Calculations on Sr on Hf's site next to Ta on Hf's site in monoclinic HfO2 (space group P21/c) (charge -2, spin 1/2, about C1 symmetry, nucleus: Hf with 7 O at 2.07 to 2.26 Å, 3.41 Å from the atom with the most spin) with PBEsol on HSE06 geometries yield a net unpaired spin inside the atomic Voronoi polyhedron of 0.022 electrons.
With PBEsol ΔSCF on r2SCAN+rVV10 geometries, we obtain for a Cl atom (bonded to Cl, and to Al of the surface) of intact adsorbed Cl2 on F/a-Al2O3 at 7.2 F atoms nm⁻² (θ = 0.90 nm⁻²) (remark: its lab check passed, but had no case like this; one small patch, and a learned potential made the glass; the surface is metastable, as it has a lower form; less sure, as electrons probably drifted into a level that the hole pulls down) an E_B(Cl 2p3/2) (adsorbate-free surface E_vac = 0, calibrated to one experimental line) of 207.69 eV.
Calculations on C on N's site with added H near the interface of Al2O3 on GaN(0001) (1.5 Å into the GaN from interface 1, the Ga face, (0001), of GaN against Al2O3) with DFT-r2SCAN (remark: one site in one model; its depth differs with its charge; not checked against measurements) yield an energy required to remove the H atom to a free neutral atom at fixed defect charge +1 of 4.29 eV, an energy required to remove the H atom to a free neutral atom at fixed defect charge 0 of 3.70 eV, a hydrogen binding energy referenced to the isolated atom (Fermi energy at the center of the GaN bandgap, positive if favorable) of 2.91 eV and a binding energy relative to an isolated H atom with the Fermi level at the conduction band minimum of GaN (positive = bound) of 1.73 eV.
With harmonic transition-state theory on r2SCAN+rVV10//rev-vdW-DF2, we obtain for the reaction Al(C2H5)2* + ZrCpCl3* → Al(C2H5)2Cl* + ZrCpCl2* on Al-terminated D023-ZrAl3(110) (remark: the same calculation in rev-vdW-DF2 missed its lab check on barriers; a reactant or product has no intact minimum; further bonds break past the saddle) a log10 k_b (s⁻¹ per site, unit coverages) at 300 °C of 4.6.
Calculations on an O atom (bonded to 2 Ga and 1 Zn; 3.04 Å from the defect) at interstitial H (charge -1; as H on metal; nearest metals Zn at 1.6 Å, Zn at 1.8 Å, Ga at 3.1 Å, Ga at 3.2 Å and Zn at 3.3 Å) in a-GaZnO (Ga:Zn = 1:1) with LAK on r2SCAN geometries (remark: such values missed their lab check; a learned potential made the glass; usually not the lowest form at this charge) yield an oxygen-17 quadrupolar coupling C_Q of 3.71 MHz.
With HSE06 on r2SCAN geometries, we obtain for a Ga atom (bonded to 4 O at 1.82 to 1.87 Å) in amorphous In-Ga-Zn-O (In:Ga:Zn = 3:2:1) (non-defective cell, melt-quench realization 7) (remark: such values missed their lab check; a learned potential made the glass; the sign means little, as η is near 1) a C_Q(⁷¹Ga) of 11.8 MHz.
Calculations on an O atom (of a hydroxyl; neighbours Zn at 1.94 Å (which has 4 O), In at 2.06 Å (6 O); H at 0.999 Å; 1.0 Å from the defect) at interstitial H (charge +1; as a hydroxyl; nearest metals Zn at 2.3 Å, Zn at 2.5 Å, In at 2.6 Å, In at 2.9 Å and Zn at 2.9 Å) in a-InZnO (In:Zn = 1:3) with r2SCAN ΔSCF (remark: a learned potential made the glass; includes a lasting rearrangement of the glass; without the cell's charged background, about 0.2 eV higher per unit of positive charge) yield an O 1s chemical shift in binding energy, referenced to the average of all O sites in the defect-free film of 0.83 eV.
With rev-vdW-DF2, we obtain for the band of the Si-O stretch of OH bonded to Si (one mode per cell) at the reacting site before the step O-H* + SiMe3(NMe2) → O-SiMe3* + HNMe2 on α-quartz SiO2(10-10) with 7.6 vicinal silanols per nm² (1.3 nm² cell) (remark: such values missed their lab check in r2SCAN+rVV10; less sure, as it couples to atoms that were held) a ν̃_harm of 878 1/cm.
With transition-state theory on r2SCAN+rVV10 with PBEsol's prefactor, we obtain for a Ta monomer on Ir(110) (remark: this method missed its lab check on barriers; the program warned about an electronic state; the slab's magnetism may be an artefact) a per-path rate constant for hopping in the lowest-barrier direction at 25 °C of 0.0015 s⁻¹, a per-path rate constant for hopping in the lowest-barrier direction at 100 °C of 1.6 s⁻¹, a per-path rate constant for hopping in the lowest-barrier direction at 250 °C of 4300 s⁻¹ and a per-path rate constant for hopping in the lowest-barrier direction at 400 °C of 350000 s⁻¹.
With r2SCAN+rVV10//rev-vdW-DF2, we obtain for O transfer to the surface (MoO2Br2* → MoOBr2* + O*) on the Si-terminated Mo3Si(110) slab with a preadsorbed Cl layer of 7.4 atoms nm⁻² (surface cell area 1.35 nm²) (remark: the same calculation in rev-vdW-DF2 missed its lab check on clean surfaces' barriers; the saddle has no imaginary mode on a rigid slab; the layer rearranges into a higher form than its reference, and a lower one may exist) an apparent activation energy relative to the gas-phase reactant of -0.96 eV.
With DD-PBE0 on HSE06 geometries, we obtain for a Cl–Mg defect pair (ClO–MgGa) in beta-Ga2O3 (space group C2/m) (charge +1, spin 1/2, on the O site with 3 Ga at a mean 1.91 Å and the Ga site with 6 O at a mean 2.00 Å, about C1 symmetry, nucleus: Ga with 6 O at 1.93 to 2.09 Å, 2.09 Å from the atom with the most spin) a nuclear quadrupole coupling constant (NQCC) of gallium-69 of 17.8 MHz and a net unpaired spin inside the atomic Voronoi polyhedron of -0.006 electrons.
Calculations on the reaction Al-O + H2 → Al-H + H-O of one molecule with one Al-O bond in amorphous phase of Zr2Al2O7 (single typical site, bond length 1.83 Å, target Al coordination: 5 O, leaving O coordination: 2 Al and 1 Zr, angles to the bond at O: 105°, 152°) with transition-state theory on r2SCAN+rVV10 (remark: not checked against measurements; a learned potential made the glass; other bonds change too; no tunnelling or back reaction) yield a log₁₀ A (pre-exponential factor A in s⁻¹, with zero-point correction, 25 °C) of 12.9, a log₁₀ A (pre-exponential factor A in s⁻¹, with zero-point correction, 400 °C) of 12.5 and a log₁₀ A (pre-exponential factor A in s⁻¹, with zero-point correction, 900 °C) of 12.2.